First-principles data

Ca2Si3C (R32), neutral Ca vacancy (next to 4 C, 6 Ca and 10 Si), 24-atom cell, from the pure elements
functional: PBE
defect formation energy: 1.34 eV

HfZr3N4 (Pm-3m), neutral H interstitial, 32-atom cell, from the pure elements
functional: PBEsol
defect formation energy: 1.34 eV

Hf$_{3}$Zr$_{2}$CN$_{4}$ (Cm), neutral Zr vacancy (next to 6 N), 30-atom cell, chemical potentials of the pure elements
functional: LDA
remark: doubtful: it includes the strain energy of another functional's geometry
defect formation energy: 3.57 eV

trigonal selenium, neutral O in an interstitial position, 27-atom cell, chemical potentials of the pure elements
functional: r2SCAN+D3(BJ)-ATM
remark: doubtful: it includes the strain energy of another functional's geometry
defect formation energy: -0.05 eV

PbBi$_{2}$ZrO$_{6}$ (R3), neutral Bi vacancy (site 2 of 2), 30-atom cell, chemical potentials of the pure elements
functional: WC
remark: doubtful: it includes the strain energy of another functional's geometry
defect formation energy: 3.34 eV

SnO, neutral Sn vacancy in a sheet, 36-atom cell, O-rich
functional: MACE-MPA-0 (machine-learned potential)
defect formation energy: -0.79 eV

GaTe, neutral Te-on-Ga antisite in a sheet, 36-atom cell, Te-rich
functional: MACE-MPA-0 (machine-learned potential)
defect formation energy: 1.16 eV

zinc blende aluminum phosphide (F$\bar{4}$3m), neutral Al on the P site, phosphorus-rich, 54 atoms/cell
functional: revPBE
remark: doubtful: it includes the strain energy of another functional's geometry
defect formation energy: 5.54 eV

ordered Mg$_{0.5}$Zn$_{0.5}$O (C2/m), neutral Zn vacancy, 48-atom cell, chemical potentials of the pure elements
functional: PBE+rVV10L
remark: doubtful: it includes the strain energy of another functional's geometry
defect formation energy: 4.22 eV

orthorhombic yttrium nickelate, neutral O vacancy (5-fold site), 40-atom cell, chemical potentials of the pure elements
functional: PBE
defect formation energy: 2.37 eV

WTi$_{3}$N$_{4}$ (P$\bar{3}$m1), neutral Ti vacancy (site 2 of 2), 32-atom cell, chemical potentials of the pure elements
functional: LDA
defect formation energy: 3.94 eV

In$_{2}$GaAlO$_{6}$ (P$\bar{6}$m2), neutral Li in an interstitial position, 30-atom cell, chemical potentials of the pure elements
functional: LDA
remark: doubtful: it includes the strain energy of another functional's geometry
defect formation energy: -0.25 eV

α′-Ag3In (Pm-3m), neutral Ag vacancy, 32-atom cell, In-rich
functional: PBE
remark: doubtful: it includes the strain energy of another functional's geometry
defect formation energy: 0.35 eV

alumina (Al$_{2}$O$_{3}$) (R3m), neutral O vacancy (site 2 of 3), oxygen-rich, 35 atoms/cell
functional: PBEsol
defect formation energy: 6.71 eV

LaGaSc$_{2}$O$_{6}$ (R3), neutral O interstitial, 40-atom cell, chemical potentials of the pure elements
functional: PBE
defect formation energy: 1.16 eV

Sr$_{2}$H$_{3}$I (P$\bar{3}$m1), neutral Cu in an interstitial position, 24-atom cell, chemical potentials of the pure elements
functional: PBE
defect formation energy: 2.57 eV

TiNb$_{2}$AlC$_{2}$ (P3m1), neutral Al on the Ti site (6-fold site), 48-atom cell, chemical potentials of the pure elements
functional: PBEsol
defect formation energy: 3.27 eV

Zr2GeSiO8 (I-4), neutral Ge-on-Zr antisite (site 2 of 2), 24-atom cell, from the pure elements
functional: SCAN
remark: doubtful: it includes the strain energy of another functional's geometry
defect formation energy: 9.37 eV

Li$_{2}$GaAlTe$_{4}$ (I$\bar{4}$), neutral Al vacancy, 32-atom cell, chemical potentials of the pure elements
functional: PBE
defect formation energy: 3.12 eV

Pt$_{2}$HgSe$_{3}$ (P$\bar{3}$m1), neutral Pt vacancy (6-fold site), 36-atom cell, chemical potentials of the pure elements
functional: LDA
defect formation energy: 1.14 eV

ordered Ta$_{0.5}$Nb$_{0.5}$Co$_{3}$ (P4/mmm), neutral Co vacancy (next to 8 Co and 4 Nb), 32-atom cell, chemical potentials of the pure elements
functional: SevenNet-0 (machine-learned potential)
defect formation energy: 1.20 eV

In2Ga2As3P (Fmm2), neutral Ga-on-In antisite, under -1% of biaxial strain in the (010) plane ({100} on the underlying tetragonal axes), 32-atom cell, from the pure elements
functional: PBE+D3(BJ)
defect formation energy: -0.40 eV

KMgP (P4/nmm), neutral Mg vacancy, 24-atom cell, from the pure elements
functional: r²SCAN
remark: doubtful: it includes the strain energy of another functional's geometry
defect formation energy: 3.77 eV

Cd4S3Se (P3m1), neutral Se vacancy, 32-atom cell, from the pure elements
functional: PBE+D3
remark: doubtful: it includes the strain energy of another functional's geometry
defect formation energy: 2.66 eV